Calculated properties

PET-MAD-S 1.6 (machine-learned potential) predicts that Ti<sub>3</sub>Nb<sub>2</sub>Al<sub>2</sub>C<sub>3</sub> (R3m) has a bulk modulus K of 164 GPa.

DFT-PBEsol predicts that Tl<sub>4</sub>ZrTe<sub>4</sub> (C2/m) has a bulk modulus K of 21 GPa.

PET-OMat-S (machine-learned potential) gives Sc<sub>2</sub>GaTe (Cmcm) a bulk modulus K of 65 GPa.

PET-OMat-S (machine-learned potential) gives CsLaIn2I6 (R3) a bulk modulus K of 8 GPa.

DFT-r2SCAN predicts that Co<sub>6</sub>BSn<sub>2</sub> (Fm-3m) has a bulk modulus K of 202 GPa.

DFT-PBEsol predicts that K<sub>4</sub>Cu<sub>2</sub>SbBi (Amm2) has a bulk modulus K of 19 GPa.

PET-OMAD-S (machine-learned potential) gives Ag7Cu (P4/mmm) a bulk modulus K of 117 GPa.

DFT-r2SCAN predicts that Sc<sub>2</sub>FeCo<sub>3</sub> (P6<sub>3</sub>/mmc) (remark: doubtful) has a bulk modulus K of 134 GPa.

PET-OMAD-S (machine-learned potential) gives Cu<sub>4</sub>Pt<sub>4</sub>Au (Imm2) a bulk modulus K of 198 GPa.

DFT-PBEsol gives VMoF<sub>6</sub> (R-3) a bulk modulus K of 26 GPa.

DFT-PBEsol predicts that Cd<sub>3</sub>ZnHg<sub>2</sub>O<sub>6</sub> (C2/m) has a bulk modulus K of 56 GPa.

SevenNet-0+D3(BJ) (machine-learned potential) predicts that LaPbO<sub>2</sub>Cl (P2<sub>1</sub>/m) has a bulk modulus K of 39 GPa.

rigid-ion Morse (force field) gives SrMg2O3 (Immm) a bulk modulus K of 111 GPa.

DFT-PBEsol gives Zr<sub>3</sub>Ni<sub>4</sub>Ge<sub>2</sub>Si<sub>2</sub> (Immm) a bulk modulus K of 177 GPa.

DFT-PBEsol gives Ca<sub>4</sub>Au<sub>2</sub>Ge (R-3m) a bulk modulus K of 43 GPa.

MACE-MPA-0 (machine-learned potential) gives Y<sub>2</sub>FeRu<sub>3</sub>As<sub>2</sub>P<sub>2</sub> (C2) a bulk modulus K of 135 GPa.

PET-OMAD-S (machine-learned potential) gives MgPd<sub>5</sub>Zn<sub>2</sub> (I4/mmm) a bulk modulus K of 146 GPa.

MEAM (force field) predicts that VNi (P4/nmm) has a bulk modulus K of 187 GPa.

DFT-r2SCAN predicts that LiLaAu2Zn2 (C2/m) has a bulk modulus K of 79 GPa.

DFT-PBEsol gives Ta<sub>7</sub>Mo (Cmmm) a bulk modulus K of 216 GPa.

PET-OMat-S (machine-learned potential) gives Sr<sub>2</sub>MgPt<sub>2</sub>Sn<sub>3</sub> (Cm) a bulk modulus K of 55 GPa.

DFT-r2SCAN predicts that Ca<sub>2</sub>AgGaSe<sub>4</sub> (I-42m) has a bulk modulus K of 42 GPa.

DFT-PBEsol predicts that MgCd2Hg2S5 (Imm2) has a bulk modulus K of 60 GPa.

PET-OMat-S (machine-learned potential) predicts that Cu<sub>3</sub>Al<sub>2</sub>Te<sub>6</sub> (R3) has a bulk modulus K of 32 GPa.